Na2Cu5S5 (sodium copper sulfide) [R3m] by r2SCAN => density 4.25 g/cm³, energy above competing phases 23 meV/atom, cohesive energy 3.59 eV/atom, states at Fermi level 0.64 per eV per atom